Simulation summary

Ir2Al2Ge (P-3m1) by HISS -> calculated VBM–CBM gap 0.00 eV